First-principles data

Compound & Symmetry & Case & Functional & Result & experimental value \\
\hline
Ta-Ni-Ir compound Ta4NiIr7 & C2/m & (001) in-plane biaxial strain of +2% & PET-OMat-S (machine-learned potential) & lowest optical phonon at the zone centre (negative if imaginary) 47.70 cm⁻¹ & - \\
Mo-Pb compound Mo3Pb & Pm-3n & using the Mo3Sn cell parameters & r²SCAN & lowest optical phonon at the zone centre (negative if imaginary) 79.23 cm⁻¹ & - \\
SrRuNiSi2 (strontium ruthenium nickel silicide) & I-4m2 & - & GGA-PBEsol & lowest optical phonon at the zone centre (negative if imaginary) 150.0 cm⁻¹; resistivity from phonons at 300 K (in the basal plane) 22.17 μΩ cm; resistivity from phonons at 300 K (along c) 16.39 μΩ cm; electron-phonon coupling constant λ 0.274; electrons' mean free path at 300 K 9.596 nm & - \\
α-Ti & - & [11-20], [1-100] shear strain component = +3% & PET-OMat-S (machine-learned potential) & lowest optical phonon at the zone centre (negative if imaginary) 102.0 cm⁻¹ & - \\
Ba2SrWO6 (barium strontium tungsten oxide) & R-3 & - & GGA-PBEsol & lowest optical phonon at the zone centre (negative if imaginary) 36.26 cm⁻¹ & - \\
Ca-Ag-Zn compound CaAgZn2 & R3m & - & HSE & lowest optical phonon at the zone centre (negative if imaginary) 47.86 cm⁻¹ & - \\
K3InNb2O8 & P-3m1 & - & r2SCAN+D3(BJ)-ATM & lowest optical phonon at the zone centre (negative if imaginary) 10.11 cm⁻¹; mean electronic relative permittivity 3.142; long-wavelength refractive index (mean over directions) 1.773 & - \\
Ti2VSi3 & Amm2 & - & PET-OMat-S (machine-learned potential) & lowest optical phonon at the zone centre (negative if imaginary) 147.5 cm⁻¹ & - \\
B1 O3 P1 Sr3 & P63/mmc & - & r2SCAN+D4 & lowest optical phonon at the zone centre (negative if imaginary) 63.04 cm⁻¹; mean electronic relative permittivity 4.386; long-wavelength refractive index (mean over directions) 2.094; birefringence (extraordinary less ordinary index) -0.086 & - \\
Cs2TlCl3 (cesium thallium chloride) & Immm & (001) in-plane biaxial strain of -1.5% & PET-OMAD-S+D3(BJ) (machine-learned potential) & lowest optical phonon at the zone centre (negative if imaginary) -28.77 cm⁻¹ & - \\
Rb2Li2ThO4 (rubidium lithium thorium oxide) & C2/m & (010) in-plane biaxial strain of +2.25% & GGA-PBEsol & lowest optical phonon at the zone centre (negative if imaginary) 35.30 cm⁻¹; mean electronic relative permittivity 3.438; long-wavelength refractive index (mean over directions) 1.854 & - \\
Ba2ZnWS6 (barium zinc tungsten sulfide) & Fm-3m & - & GGA-PBEsol & lowest optical phonon at the zone centre (negative if imaginary) -97.99 cm⁻¹ & - \\
Hg-Cu compound HgCu4 & I4/m & [110] axis strained uniaxially by -1% & GGA-PBEsol & lowest optical phonon at the zone centre (negative if imaginary) 108.0 cm⁻¹ & - \\
Al3 Cu1 Ga1 In1 O8 & R3m & (0001) in-plane biaxial strain of -0.5% & PET-MAD-S 1.6 (machine-learned potential) & lowest optical phonon at the zone centre (negative if imaginary) 69.10 cm⁻¹ & - \\
Mg-La-Y compound Mg4LaY & F-43m & - & PET-OMAD-S (machine-learned potential) & lowest optical phonon at the zone centre (negative if imaginary) 70.27 cm⁻¹ & - \\
Be1 S1 Te3 Zn3 & R3m & - & r²SCAN & lowest optical phonon at the zone centre (negative if imaginary) 65.24 cm⁻¹ & - \\
P & R-3m & - & HSE06+D3 & lowest optical phonon at the zone centre (negative if imaginary) 23.87 cm⁻¹ & - \\
C1 Ge2 Pb2 Sn1 & I-4m2 & [001], [110] shear strain component = +5.4% & GGA-PBEsol & lowest optical phonon at the zone centre (negative if imaginary) 33.22 cm⁻¹ & - \\
beta-cristobalite SiO2 & I-42d & -2% uniaxial strain along [110] & GGA-PBEsol & lowest optical phonon at the zone centre (negative if imaginary) 133.4 cm⁻¹; lattice thermal conductivity across the c axis at 300 K 10.87 W/(m K) & unstrained SiO2 (hexagonal): thermal conductivity = 6.8 W/(m K) (in the basal plane, 298 K) \\
Ge1 Pd4 Si1 & P4/mmm & - & GGA-PBEsol & lowest optical phonon at the zone centre (negative if imaginary) 102.3 cm⁻¹ & - \\
Bi1 Cd1 P1 Si1 & I212121 & [010] axis strained uniaxially by +2.4% & r²SCAN & lowest optical phonon at the zone centre (negative if imaginary) 38.60 cm⁻¹ & - \\
LiAgO (lithium silver oxide) & F-43m & - & MACE-MPA-0+D3(BJ) (machine-learned potential) & lowest optical phonon at the zone centre (negative if imaginary) 144.2 cm⁻¹ & - \\
Pt5AlSi (platinum aluminum silicide) & P4/mmm & - & GGA-PBEsol & lowest optical phonon at the zone centre (negative if imaginary) 71.24 cm⁻¹ & - \\
La4Mg3Ga & R-3m & - & r²SCAN & lowest optical phonon at the zone centre (negative if imaginary) 61.10 cm⁻¹ & - \\